First-principles data

Calculations on In2Ga2PAs3 (P3m1, #156) (under 4 GPa pressure) with GGA-PBEsol yield a lowest zone-centre optic mode frequency (negative when imaginary) of 34.40 1/cm.
Calculations on AsPO2F6 (P-1, #2) with r²SCAN+rVV10 yield an electron band mass of 1.08 m_0.
With TASK, we obtain for MgCd2As2 (P-3m1) a direction-averaged hole mass mh (harmonic mean) of 0.372 m_0.
With PBEsol+D3(BJ), we obtain for CaSbO2Cl (P2_1/m, #11) a formation energy per atom of -2.24 eV per atom.